Calculated properties

According to DFT-LDA, orthorhombic Cs2KLi2I5 in #62 (compare: mixture) has a LDA equilibrium volume of 36.85 A^3/atom and an energy of formation ΔEf (DFT-LDA) of -1.403 eV atom⁻¹.